Calculations on a Cd dopant on a Zn site (Cd_{Zn}) in ZnPt3La4 [No. 25] (1 of 4 replaced) with r²SCAN yield a density of states within about 0.4 eV of the Fermi level of 0.772 states/eV per atom.